Calculated properties

alpha-aluminum(III) oxide (space group R-3c), complex of zirconium substituting for aluminum and hafnium substituting for aluminum, charge -1, spin 1/2, about C1 symmetry, nucleus: Hf with 6 O at 2.06 to 2.21 Å, part of the defect, 2.56 Å from the atom with the most spin; PBEsol on HSE06 geometries (remark: hardly checked against measurements for such a metal; the orbital term is left out, and may be large; the isotropic part lacks core polarization); isotropic hyperfine coupling constant of ¹⁷⁷Hf 9.60 MHz; ¹⁷⁷Hf anisotropic hyperfine parameter b (A∥ = a + 2b) -8.46 MHz
reaction Ni(CH3CH(CH2)CH3)Cl* → NiCl* + CH3CH(CH2)CH3* on Al-terminated Ni2Al3(10-11); harmonic transition-state theory on r²SCAN+rVV10//rev-vdW-DF2 (remark: the same calculation in rev-vdW-DF2 missed its lab check on barriers); log₁₀ of the forward rate constant k_f (s⁻¹) at 200 °C 10.3; log₁₀ of the forward rate constant k_f (s⁻¹) at 300 °C 10.7; log₁₀ of the forward rate constant k_f (s⁻¹) at 400 °C 11.0; log10 k_b (s⁻¹ per site, unit coverages) at 300 °C 8.6
amorphous In-Ga-Zn oxide (In:Ga:Zn = 2:1:3), Zn atom (bonded to 3 O; to 4 O without the defect; 2.57 Å from the defect) at an O vacancy (charge +2; the missing O was bonded to 1 Ga and 3 Zn; nearest metals Zn at 2.2 Å, Ga at 2.2 Å, Zn at 2.2 Å, Zn at 2.6 Å and Ga at 3.2 Å); HSE06 on r²SCAN geometries (remark: such values missed their lab check; a learned potential made the glass; includes a lasting rearrangement of the glass); QCC C_Q for Zn-67 55.8 MHz
the gas-phase dissociation Te(NHMe)(NEtMe)⁺ → Te(NHMe)⁺ + NEtMe; ωB97M-V//ωB97X-D3(BJ) (remark: not checked against measurements; a ground state's spin is unsure; spin-contaminated; the ion is at best metastable); energy of dissociation at 0 K 2.44 eV
(111)-oriented CoSi2 with a bare surface ending in the atomic planes Si, Co, Si, Br atom (bonded to Si and Co of the surface) of reacted TiBr4 (split into Br3Ti (on Co and Si) and Br (on Co and Si)), coverage 0.91 per nm²; RPBE ΔSCF on r²SCAN+rVV10 geometries (remark: not checked against measurements; other products may be lower); Br 3d5/2 binding energy shift relative to Br bonded to Ti in gas-phase TiBr4 (work function of the adsorbate-free surface added) -1.69 eV
missing O atom near the interface of an Al2SiO5 film on GaN(0001), 5.0 Å into the amorphous Al2SiO5 from interface 1, the Ga face, (0001), of GaN against Al2SiO5, at a site bonded to 2 Al + 1 Si; HISS (remark: one site in one model; not converged with the cell's size; a lower structure may be missing; the same calculation in HSE06 missed its lab check); effective electron correlation energy, U_eff, of the defect in charge state +1 -1.47 eV
cubic gallium monoarsenide, complex of hydrogen in an interstitial position and magnesium substituting for gallium, charge -1, spin 1/2, about Cs symmetry, nucleus: As with 4 Ga at 2.44 to 2.46 Å, 5.73 Å from the atom with the most spin; PBEsol on HSE06 geometries (remark: this charge is never the stable one; not fully relaxed); arsenic-75 quadrupolar coupling constant C_Q -8.43 MHz; net spin within the atom's Voronoi cell 0.054 electrons
monoclinic HfO2 (space group P21/c), F on O's site next to Nb on Hf's site, in its lowest form at each charge; DD-r²SCAN (remark: the supercell may bias an open shell's anisotropy; not checked against measurements); minimum eigenvalue of the elastic dipole tensor P(q = +1), electron chemical potential at the VBM (positive for a defect that expands the host) -6.0 eV; middle eigenvalue of the elastic dipole tensor, charge state +1, E_F at the valence band maximum (positive for lattice expansion) -1.1 eV; P_1 in the +1 charge state for E_F = E_v (elastic dipole principal values ordered P_1 ≥ P_2 ≥ P_3, positive for dilatation of the crystal) 1.6 eV
otherwise H-covered 4H-SiC(000-1), reaction GeH4(g) → GeH3* + H* (dissociative adsorption) at two neighbouring top atoms (bare C and bare C), 0.98 nm² cell; r²SCAN+rVV10 (remark: this method missed its lab check on barriers; a lower path may exist; a spin crossing wasn't calculated; its electronic state is in doubt; the saddle covers only part of the step); E_a (relative to the adsorbed state) 0.12 eV; transition state energy with respect to the isolated reactants -0.14 eV; activation energy of the reverse reaction 3.96 eV; overall energy barrier (largest rise from any state to a later one) 0.12 eV
AlN(10-10) fully covered with Al-NH2 and N-H groups (one NH2 per top Al, one H per top N), surface N atom (bonded to H and Al, and to Zr of the adsorbate; accepting an H bond from N, donating an H bond to N; level with the adsorbate-free surface's top heavy atom) beside the adsorbed product of the step N-H* + ZrCp(NMe2)3 → N-Zr(C5H5)(NMe2)2* + HNMe2, coverage 1.08 per nm²; r²SCAN+rVV10 (remark: the product may have lower forms); length of the N–H bond 1.02 Å; length of the N–Al bond 1.81 Å; r(N_surf–Zr_ads) 2.10 Å; H···A hydrogen-bond length (accepted from N) 2.15 Å; H-bond distance between its own H and the accepting N atom 2.30 Å
product adduct in the gas-phase ligand-exchange reaction of IrCl3 with AlH(CH3)2 to give IrHCl2 and Al(CH3)2Cl, triplet; r²SCAN-D4//ωB97X-D3(BJ) (remark: not checked against measurements; strong spin-orbit coupling is left out); enthalpy relative to the separated reactants at 298 K -309.5 kJ/mol
SiO2 (silicon(IV) oxide) (space group P42/mnm), rutile-type structure, in tension along [100], other stresses relaxed; HSE06 on r²SCAN geometries (remark: past the first instability in r2SCAN; on a coarse k-mesh that may miss the band edges); band gap at the r2SCAN maximum stress 6.44 eV
amorphous InGaZnO4 of low density (5.53 g/cm³), O atom (neighbours Ga at 1.86 Å (which has 4 O), In at 2.10 Å (4 O), In at 2.12 Å (5 O); 2.66 Å from the defect) at an O vacancy holding one H (charge 0; as H on metal; the missing O was bonded to 1 In, 1 Ga and 1 Zn; nearest metals Ga at 1.7 Å, Zn at 2.2 Å, In at 2.3 Å, Ga at 2.8 Å and Ga at 3.3 Å); HSE06 on r²SCAN geometries (remark: not checked against measurements; a learned potential made the glass; it may ionize in a larger cell; this form is never the stable one in HSE06); ¹⁷O a_iso -88.0 MHz; ¹⁷O hyperfine tensor eigenvalue closest to zero -75.0 MHz; principal ¹⁷O hyperfine coupling constant of intermediate magnitude -76.0 MHz; largest-magnitude principal value of the ¹⁷O hyperfine tensor -114 MHz
AlN in the flat-layer P6_3/mmc-type hexagonal structure (planarity imposed), with Ca on 8.33% and Hf on 8.33% of cation sites, clamped to the wurtzite phase's (0001) plane at +2% biaxial strain, one quasi-random Al40Ca4Hf4N48 cell; r²SCAN+rVV10 (remark: not checked against measurements); energy difference from the wurtzite film, E − E_film(wurtzite) 236.1 meV per formula unit
pristine Au(111), ordered monolayer of the carboxylic acid C13H23F3O2 (R-COOH → RCOO* + ½ H2, R = 12,12,12-trifluorododecyl), 3.92 molecules per nm², 2 per cell; r²SCAN+rVV10 on rev-vdW-DF2 geometries (remark: this kind of calculation missed its lab check; such changes were mostly too negative; without the herringbone reconstruction); coating-induced work function change 0.63 eV
initially bare Mo(100), then modified (added F: 2.5 per nm²), recoil ejection of MoF from the surface, kick along the outward normal to the group MoF as a whole with ligands that it shared with its neighbours, which has 9 Mo-Mo and 1 F-Mo bonds to the surface and whose Mo lies 1.67 Å below the highest atom, 0.79 nm² cell at 0 K; PBEsol on r²SCAN geometries (remark: the same calculation in r2SCAN missed its lab check on differences between elements' cohesive energies); frozen-fragment dissociation energy for loss of neutral MoF 8.76 eV
B1 magnesium monoxide, rhodium substituting for magnesium, net spin 1 μB at charge 0 and 2 μB at charge -1; DD-r²SCAN (remark: the carrier changes its orbital on the way; such barriers missed their lab check, and real ones can be far lower); classical barrier to electron trapping by the defect in charge state 0, from configuration-coordinate curves 0.34 eV; Marcus barrier for conduction-band electron capture by the 0 charge state 0.40 eV; nonradiative hole capture barrier in the Marcus approximation, charge state -1 before capture 1.94 eV
ordered AlSb0.5As0.5 (space group P-4m2), titanium substituting for aluminum, an ordered alloy; DFT-HSE06 (remark: this method missed its lab check); most positive thermodynamically stable charge state 1 e; lowest thermodynamically stable charge state -1 e
(Sr, Ta) co-doped anatase TiO2 (1 Sr_Ti + 2 Ta_Ti in 16 f.u.), lowest arrangement found, stress-free; HSE06 on r²SCAN+rVV10 geometries (remark: the same calculation in r2SCAN+rVV10 missed its lab check; the rutile cell can't hold a distortion that may lower it; these methods wrongly put other TiO2 phases below rutile); energy relative to rutile -106.8 meV per formula unit
OsAl (space group Pm-3m), cobalt diffusion by exchange with a vacancy, on Al's site, paired with a vacancy of Al; optB86b-vdW on r²SCAN geometries (remark: the same calculation in r2SCAN missed its lab check; an upper bound); activation energy for diffusion with a frozen-in vacancy concentration 3.47 eV
Be-doped tetragonal (P42/nmc) ZrO2 with Be on 3.12% of cation sites and compensating vacancies on 1.56% of O sites, clamped to the polar phase's (111) plane at -2% biaxial strain, in its own lowest orientation, one quasi-random Zr31BeO63 cell; DFT-PBEsol (remark: the same calculation in r2SCAN+rVV10 missed its lab check); energy above the polar Pca2_1 film -31.4 meV per formula unit
zinc-blende cadmium monosulfide (space group F-43m), platinum substituting for cadmium; DFT-r2SCAN (remark: this charge state isn't settled); Bader charge of the Pt atom in charge state +1 0.45 e
step Si3H8* + Cl* → SiH3SiH2SiH2* + HCl* on Si-terminated Mo3Si(110) at a pre-existing Cl coverage of 8.9 per nm², 1.35 nm² cell; harmonic transition-state theory on RPBE//rev-vdW-DF2 (remark: the layer rearranges into a higher form than its reference, and a lower one may exist; the barrier may be too high, as the path starts above the reactants' lowest state); log10 of the site-normalized forward rate constant in s⁻¹ at unit coverages, 200 °C -41.8; log10 of the site-normalized forward rate constant in s⁻¹ at unit coverages, 300 °C -32.8; log10 of the site-normalized forward rate constant in s⁻¹ at unit coverages, 400 °C -26.5
self-supported h-BN sheet one atomic layer thick, one impact of a neutral 15 eV Ar atom, incident along the normal, on a line that passes 0.71 Å from B at the top and 0.73 Å from N at the top, slab at 0 K, depths below the host's highest atom, negative above it; r²SCAN molecular dynamics (remark: one trajectory, not a mean); depth of the projectile at t = 1.3 fs -3.44 Å; depth of the projectile at t = 8.9 fs -2.79 Å; depth of the projectile at t = 16.6 fs -2.15 Å; depth of the projectile at t = 26.4 fs -1.48 Å; depth of the projectile at t = 28.2 fs -1.39 Å; depth of the projectile at t = 65.7 fs -1.34 Å
Pd2Al3 (space group P-3m1), cleavage along the (01-12) plane, D513 structure, cut between atomic planes 1.93 Å apart, with Pd and Al outermost on both sides; r²SCAN+rVV10 on r²SCAN geometries (remark: not checked against measurements; the indices depend on the axes' setting, which may be turned 180° about c from the usual one); ideal work of separation to form two surfaces relaxed with (1×1) periodicity 3.69 J m⁻²; rigid decohesion energy (sum over both surfaces, no relaxation) 3.81 J m⁻²; critical stress σ_c for rigid cleavage, estimated at the r²SCAN peak-stress opening 23.2 GPa
single Mn adatom on 3%-biaxially-tensile-strained graphene; r²SCAN+rVV10; d_TS(ad–C), shortest, lowest-barrier hop 2.30 Å; Δz from the clean surface's topmost atom, at the saddle point of the hop with the lowest activation energy 2.16 Å; Bader charge at the transition state for the most favourable hop 0.66 e; unsigned Hirshfeld spin moment of the adatom in the transition state for the easiest hop 5.53 Bohr magnetons
silicon-rich hydrogenated amorphous silicon nitride (SiN:H) with 13% H (modelled as Si52N56H16), reaction Si-H + NH3 → Si-NH2 + H2 of one molecule with one Si-H bond, at one 1.49 Å bond picked as typical, with the attacked Si bonded to 1 H, 2 N and 1 Si, and the leaving H to 1 Si, at the transition state; r²SCAN+rVV10 (remark: the glass is a bond-switching model; a higher saddle may lie on the way); imaginary frequency ω_i of the unstable mode in an otherwise rigid glass 503 1/cm; interatomic distance from the attacked Si center to the leaving-group H 2.16 Å; Si–N distance (attacked atom to the molecule's N) 1.86 Å; distance between the attacking molecule's nitrogen and the transferring hydrogen 1.03 Å; H···H separation (leaving atom to transferred atom) 2.18 Å
cation-codoped polar orthorhombic HfO2 containing Sc (3.12% of cation sites) and V (3.12% of cation sites), stress-free, one quasi-random Hf30ScVO64 cell, uniform polarization reversal with the polar and spacer layers swapping roles; r²SCAN+rVV10 (remark: not checked against measurements; another path to the same state is lower); polarization reversal barrier 70.4 meV per formula unit
elementary step SiCl4(ads) → SiCl3(ads) + Cl(ads) on CsCl-structured RuSi(110) terminated by both Ru and Si, at CO precoverage of 6.2 nm⁻², 0.97 nm² cell; r²SCAN+rVV10//rev-vdW-DF2 (remark: the same calculation in rev-vdW-DF2 missed its lab check on clean surfaces' barriers; DFT didn't follow the whole path); E_a from the adsorbed reactant 1.25 eV; E_TS − E(gas-phase reactant) 0.63 eV
the reaction Ir(CH2CHCH2)(CO)3* → Ir(CH2CHCH)(CO)3* + H* on Ir(100); r²SCAN+rVV10//rev-vdW-DF2 (remark: this method puts whole depositions too far uphill); reaction energy for separately adsorbed reactants and products -0.56 eV
CH3CC/HfN(100) with mixed Hf/N termination; RPBE//rev-vdW-DF2 (remark: the same calculation in rev-vdW-DF2 missed its lab check); formation energy relative to CH4(g) and H2(g) 4.19 eV
amorphous Ga-Zn mixed oxide with a molar Ga-to-Zn ratio of 1:2, Zn atom (bonded to 4 O; 2.37 Å from the defect) at interstitial H (charge -1; as a hydroxyl; nearest metals Zn at 2.3 Å, Zn at 2.4 Å, Zn at 2.6 Å, Zn at 2.7 Å and Ga at 3.0 Å); DFT-r2SCAN (remark: such values missed their lab check; a learned potential made the glass; metals trap two of the electrons, and in HSE06 such forms are almost never as stable as charge +1; includes a lasting rearrangement of the glass); QCC C_Q for Zn-67 15.9 MHz; η (EFG) 0.18